First-principles data

According to r²SCAN, Rb2ZrCl2Br4 (space group C2/m) (-1% uniaxial strain along [010]) has an a-axis lattice constant of 12.62 angstrom, a b of 7.466 angstrom, a unit cell dimension c of 6.263 angstrom, a ρ of 3.693 g/cm³, a mean nearest-neighbour (NN) spacing of 2.755 angstrom and a shortest bond length from Br to its first coordination sphere of 2.641 angstrom. At the HSE level, ordered Mg0.6Hg0.4Te (space group R3m) (at 4 GPa) shows an a-axis lattice constant of 4.487 angstrom, a unit cell dimension c of 54.27 angstrom, a ρ of 5.855 g/cm³, a mean nearest-neighbour (NN) spacing of 2.727 angstrom, a shortest bond length from Hg to its first coordination sphere of 2.760 angstrom and a longest Hg–neighbour distance in the first coordination sphere of 2.771 angstrom. According to r²SCAN, VRuPtAu (space group Pmmm) (remark: doubtful) has an a-axis lattice constant of 3.813 angstrom, a b of 3.869 angstrom, a unit cell dimension c of 4.046 angstrom, a ρ of 15.13 g/cm³, a mean nearest-neighbour (NN) spacing of 2.716 angstrom and a shortest bond length from V to its first coordination sphere of 2.716 angstrom. According to r²SCAN, Ru2Co2Ni (space group P2/m) has an a-axis lattice constant of 4.517 angstrom, a b of 2.605 angstrom, a unit cell dimension c of 10.41 angstrom, a ρ of 10.37 g/cm³, a mean nearest-neighbour (NN) spacing of 2.511 angstrom and a β angle of the conventional unit cell of 98.08 °.